DFT results

compound & symmetry & method & remark & ΔH_mix relative to La₂GeMoO₈ (I-4) and Y₂GeMoO₈ (I-4) [meV atom⁻¹] \\
\hline
LaYGeMoO₈ & I-4 & LC-ωPBE & doubtful: the cell and its end members may not have kept one structure & 13.94 \\